Simulation summary

surface reaction SiH$_2$Cl(ads) → SiHCl(ads) + H(ads) on ScSi(010) with mixed Sc/Si termination (c < a < b)
functional: r2SCAN+rVV10//rev-vdW-DF2
remark: the same calculation in rev-vdW-DF2 missed its lab check; the barrier may be far too high, as the top wasn't joined to the reactant; no saddle, as the path falls straight to the products
energy of the proposed path's top above the adsorbed reactant: 0.48 eV

amorphous 2:1:2 indium-gallium-zinc oxide, Zn atom (bonded to 4 O; 2.40 Å from the defect) at interstitial H (charge +1; as a hydroxyl; nearest metals Zn at 2.4 Å, Zn at 2.5 Å, Zn at 2.5 Å, In at 2.6 Å and In at 3.0 Å)
functional: r2SCAN
remark: not checked against measurements; a learned potential made the glass; includes a lasting rearrangement of the glass; without the cell's charged background, about 0.2 eV higher per unit of positive charge; with the core hole its sign may differ
initial-state Zn 1s binding-energy shift (relative to its element's mean in the defect-free film): -0.15 eV
initial-state Zn 1s binding-energy shift (relative to the same atom without the defect): -0.17 eV

reaction Al(CH3CH(CH2)CH3)3* → Al(CH3CH(CH2)CH3)2* + CH3CH(CH2)CH3* on Al-terminated θ-CuAl2(001) precovered with 2.7 (Cp) per nm², periodic surface cell of 1.83 square nanometres
functional: harmonic transition-state theory on r2SCAN+rVV10//rev-vdW-DF2
remark: the same calculation in rev-vdW-DF2 missed its lab check on clean surfaces' barriers; the barrier may be too high, as the path starts above the reactants' lowest state; a lower path, on which other bonds change too, may exist; may be too fast, as any rise to the separated fragments isn't counted
log10 of the forward rate constant in s⁻¹ (200 °C): -5.2
log10 of the forward rate constant in s⁻¹ (300 °C): -2.1
log10 of the forward rate constant in s⁻¹ (400 °C): 0.1
log10 of the reaction probability per collision from the gas (300 °C, if the layer doesn't block it): -10.3

tetragonal SrTiO$_3$, $\mathrm{Co_{Ti}}$ defect, charge -1, spin 2, about C1 symmetry, nucleus: Ti with 6 O at 1.84 to 2.04 Å, 3.87 Å from the atom with the most spin, mean of 3 alike
functional: DD-PBE0 on HSE06 geometries
remark: not checked against measurements; the ground state is unsure; some of the distortion may be the host's own
quadrupole coupling eQVzz/h of ⁴⁷Ti: -10.5 MHz

bare NiSi (010) substrate (Pnma axes, b < a, c), C atom (bonded to 3 H and Al) of intact adsorbed AlMeCl2, at a coverage of 0.89/nm²
functional: PBEsol ΔSCF on r2SCAN+rVV10 geometries
remark: its lab check passed, but had no case like this; the thin slab distorts; the surface is metastable, as it has a lower form; at best metastable, as a reacted form is lower; a charge-transfer final state, so the main line may lie higher
core-level C 1s binding energy (from the Fermi level, calibrated to one measured line): 283.62 eV

amorphous 1:1:2 indium-gallium-zinc oxide, Ga atom (bonded to 4 O at 1.79 to 1.92 Å), undefected host, quenched structure no. 7
functional: r2SCAN with semicore states
remark: such values missed their lab check; a learned potential made the glass
quadrupole coupling C_Q of ⁷¹Ga: 29.2 MHz

amorphous In-Ga-Zn oxide (In:Ga:Zn = 1:3:6), Zn atom (bonded to 4 O; 3.47 Å from the defect) (the higher in coupling of 2 such) at an O vacancy holding one H (charge -1; as H on metal; the missing O was bonded to 1 Ga and 3 Zn; nearest metals Zn at 1.5 Å, Ga at 1.7 Å, Zn at 2.0 Å, Zn at 2.3 Å and Ga at 3.5 Å)
functional: LAK on r2SCAN geometries
remark: such values missed their lab check; a learned potential made the glass; metals trap two of the electrons, and in HSE06 such forms are almost never as stable as charge +1
quadrupole coupling C_Q of ⁶⁷Zn: 28.3 MHz

[Mn(HSO$_4$)(H$_2$O)$_5$]⁺(aq), octahedral, sextet, ligand bound by 1 sulfuryl O, protonated at sulfuryl O; ligand, in any protonation state: sulfate
functional: B3LYP-D4/C-PCM with no outer waters
highest harmonic wavenumber: 3829 cm-1

amorphous Al$_2$O$_3$ capacitor with TaN(001) electrodes and 4.8 excess O atoms per nm², added C atom (bonded to 1 Ta at 1.82 Å and 2 Al at 1.94 to 2.10 Å; 2.1 Å into the amorphous Al2O3 from the electrode's outer plane) at C on O's site (2.1 Å into the amorphous Al2O3 from the electrode's outer plane) in a stack
functional: r2SCAN ΔSCF
remark: atoms' shifts narrowly missed their lab check; one small model of the interface; the stack has a lower, rebuilt form; the oxide's binding energies are probably too high
core-level C 1s binding energy (from the Fermi level, calibrated to one measured line): 280.78 eV

SnS-structured monolayer SiSe, in a form with the cell's two metals shifted opposite ways, on the polar form's lattice
functional: r2SCAN+rVV10
remark: not checked against measurements; the gap closes away from the polar form, so it's sensitive to the k-mesh; the gap closes, so it's sensitive to the k-mesh
energy relative to the polar form: 326.13 meV per 4-atom cell

amorphous indium-zinc oxide (1:1 In:Zn), O atom (bonded to 4 In; 2.73 Å from the defect) at an O vacancy holding two H (charge 0; as two H on metals; the missing O was bonded to 2 In and 2 Zn; nearest metals Zn at 2.0 Å, In at 2.1 Å, Zn at 2.5 Å, In at 2.7 Å and In at 3.4 Å)
functional: r2SCAN
remark: not checked against measurements; a learned potential made the glass; the structure isn't a minimum in HSE06; with the core hole its sign may differ
initial-state O 1s binding-energy shift (relative to its element's mean in the defect-free film): -0.04 eV
initial-state O 1s binding-energy shift (relative to the same atom without the defect): -0.13 eV

Zn$_2$SnO$_4$ (P$_{4122}$) doped with 3.1×10^21 cm^-3 Ga on Zn sites (12.5% substitution), uncharged dopants in a regular array, each next to 6 oxygen atoms, r2SCAN lattice as before doping, point symmetry 2 at the dopant, SOC ignored
functional: HSE06 on r2SCAN geometries
remark: this method missed its lab check; another form is close in energy, and other methods may prefer it
optical effective mass of the electrons: 0.546 m_e
unscreened plasma energy: 2.79 eV

monoclinic HfO2 (space group P21/c), N on O's site next to N on O's site, on the O site with 4 Hf neighbours at a mean 2.20 Å and the O site with 4 Hf neighbours at a mean 2.20 Å, net spin 0 μB at charge 0 and 1 μB at charge -1, in a metastable form at charge 0
functional: r2SCAN
remark: one charge is never the lowest (negative U); a lower electronic state was found; the carrier changes its orbital on the way; such barriers missed their lab check, and real ones can be far lower
Marcus capture barrier (electron capture at charge 0): 0.02 eV

zinc-blende GaP (space group F-43m), Os on Ga's site, charge 0, spin 1/2, about C3v symmetry, nucleus: P with 1 Os at 2.30 Å and 3 Ga at 2.37 Å, 2.3 Å from the atom with the most spin
functional: DD-PBE0 on HSE06 geometries
remark: the isotropic part lacks core polarization
isotropic ³¹P hyperfine coupling a: 88.2 MHz
axial ³¹P hyperfine coupling b (A∥ = a + 2b): 30.0 MHz

OH-terminated α-cristobalite SiO$_2$(101) bearing 4.9 single Si–OH groups per square nanometer, O atom (in a molecule with no bond to the surface; bonded to B and C; accepting an H bond from O; one of 3 alike) of intact adsorbed B(OMe)3, at a coverage of 0.61/nm²
functional: r2SCAN ΔSCF on r2SCAN+rVV10 geometries
remark: not checked against measurements
core-level O 1s binding-energy shift (relative to O bonded to B and C in gaseous B(OMe)3): 0.71 eV
initial-state part of the O 1s shift (relative to O bonded to B and C in gaseous B(OMe)3): 1.52 eV
final-state (screening) part of the O 1s shift (relative to O bonded to B and C in gaseous B(OMe)3): -0.81 eV

H_i near the o-Hf$_{0.5}$Zr$_{0.5}$O$_2$(100)/a-Al$_2$O$_3$ interface, depth 0.2 Å in o-Hf$_{0.5}$Zr$_{0.5}$O$_2$ (from interface 2), 1 O neighbours at q = +1, 1 Al neighbours at q = -1
functional: TASK
remark: one site in one model; a metastable level in HSE06; the H stays a proton, with its electrons on the stack's own atoms; the same calculation in HSE06 missed its lab check
transition level above valence band of orthorhombic Hf0.5Zr0.5O2 (+1/0): 4.72 eV

ordered Hf$_{0.5}$Zr$_{0.5}$O$_2$ (space group Pc, No. 7), $\mathrm{F_{O}}$-$\mathrm{F_{O}}$, polar orthorhombic phase, Hf and Zr in alternate (001) planes, charge -1, spin 1/2, on the O site with 1 Hf and 2 Zr at a mean 2.11 Å and the O site with 1 Hf and 2 Zr at a mean 2.11 Å, about C1 symmetry, nucleus: Zr with 5 O at 2.17 to 2.80 Å and 2 F at 2.20 to 2.32 Å, with the most spin
functional: PBEsol on HSE06 geometries
remark: hardly checked against measurements for such a metal; this charge is never the stable one; the orbital term is left out, and may be large; the isotropic part lacks core polarization
axial ⁹¹Zr hyperfine coupling b (A∥ = a + 2b): -12.9 MHz

Ge(111), with one H on each top Ge atom, etch step Br2(g) → Br (on a further Ge) + Br (on a further Ge), with the surface's Ge-Ge and Ge-Ge parted, and Ge-H formed (the first reaction of Br2 near the Ge-Ge back bond of (*Ge)GeBr3), 1.25 nm² cell
functional: r2SCAN+rVV10
zero-point correction to the activation barrier (from the adsorbed state): 0.00 eV
zero-point correction to the transition-state energy (relative to the separated reactants): 0.01 eV
zero-point correction to the adsorption energy before reaction: 0.01 eV
zero-point correction to the reaction energy (from the separated reactants to the product): 0.02 eV

amorphous 2:3:1 indium-gallium-zinc oxide, In atom (bonded to 6 O; 3.89 Å from the defect) at interstitial H (charge -1; as H on metal; nearest metals Zn at 1.6 Å, Zn at 1.8 Å, In at 2.6 Å, Ga at 3.1 Å and Ga at 3.4 Å)
functional: r2SCAN
remark: such values missed their lab check, which had only other elements; a learned potential made the glass; usually not the lowest form at this charge; includes a lasting rearrangement of the glass
quadrupole coupling C_Q of ¹¹⁵In: -90 MHz
field-gradient asymmetry η: 0.76

(001)-oriented anatase TiO$_2$ after surface hydroxylation (4.7 × 10¹⁴ terminal OH groups/cm²), surface Ti atom (bonded to 5 O, and to O of the adsorbate; 1.6 Å below the adsorbate-free surface's top heavy atom) beside the adsorbed product of the step O-Ti(C5Me5)(OMe)2* + H2O → O-Ti(C5Me5)(OH)(OMe)* + MeOH (earlier: Ti(C5Me5)(OMe)3 binds at O-H and loses OMe as MeOH), at a coverage of 0.78/nm²
functional: r2SCAN+rVV10
remark: the real surface's full reconstruction is left out; the product may have lower forms
shortest bond length Ti-O: 1.89 Å
longest bond length Ti-O: 2.04 Å
bond length Ti-O (to the adsorbate): 2.05 Å

CHCHN adsorbed on Al-terminated Ni2Al3(10-11)
functional: rev-vdW-DF2
remark: this method missed its lab check
formation energy (against CH4(g), NH3(g) and H2(g)): 1.43 eV

threefold-coordinated Ga with a dangling bond, bonded to two As and one O, near the interface of Al$_2$O$_3$ on the cation-terminated In$_{0.5}$Ga$_{0.5}$As(001) surface, 0.5 Å into the In0.5Ga0.5As from interface 2, the lower cation-terminated (001) face of In0.5Ga0.5As against Al2O3, total charge 0, reaction: Ga• + H2S → Ga-SH + H
functional: HSE06 + transition-state theory with a kT/h prefactor
remark: one path at one site in one model; the dangling bond's spin starts on another atom; the released atom ends up bonded, not free; not checked against measurements
log10 of the zero-point-corrected forward rate per second (at 125 °C): 2.2
log10 of the zero-point-corrected forward rate per second (at 400 °C): 6.8

amorphous 3:1:1 indium-gallium-zinc oxide, In atom (neighbours O at 2.06, 2.07, 2.29, 2.40 and 2.49 Å; H at 1.83 Å; nearest metal Ga at 2.99 Å; 1.83 Å from the defect) at interstitial H (charge -1; as H on metal; nearest metals In at 1.8 Å, In at 2.3 Å, In at 2.7 Å, In at 3.0 Å and Ga at 3.2 Å)
functional: r2SCAN ΔSCF
remark: not checked against measurements; a learned potential made the glass; usually not the lowest form at this charge; without the cell's charged background, about 0.2 eV higher per unit of positive charge
core-level In 3d binding-energy shift (relative to its element's mean in the defect-free film): -0.16 eV

*NH$_3$ + *F → *NH$_2$ + *HF on Ir(100)
functional: RPBE//rev-vdW-DF2
remark: a lower minimum lies just before the saddle
activation barrier from the separately adsorbed reactants: 0.83 eV